## IrPtNi2Si4 [No. 6]
SevenNet-0 (machine-learned potential) results
lowest optical phonon at the zone centre (negative if imaginary): 74.91 cm⁻¹

## ordered GaP0.5As0.5 [No. 156], +1.5% biaxial strain in the (0001) plane
DFT (PBEsol) results
lowest optical phonon at the zone centre (negative if imaginary): 64.85 cm⁻¹